1. Zr2PtGe2 (P4/mbm, No. 127), neutral platinum on the germanium site, 30-atom cell: vdW-DF2 (remark: doubtful: the average over energy may be far from the value at the Fermi level itself, and can even change the other way) density of electronic states g(E) within roughly 0.4 eV on either side of the Fermi level 0.502 states/eV per atom
2. HfTiPt2Se8 (C2, No. 5), neutral hafnium on the platinum site (site 2 of 2), 36-atom cell, from the pure elements: optB88-vdW (remark: doubtful: it includes the strain energy of another functional's geometry) defect formation enthalpy ΔHf -3.2 eV